| Crystal | Space group | Case | Functional | Mean Si–neighbor distance (5 nearest neighbors) [angstrom] |
|---|---|---|---|---|
| YMg₂SiGe | Cmme | (2,2) superlattice | DFT (r2SCAN) | 2.642 |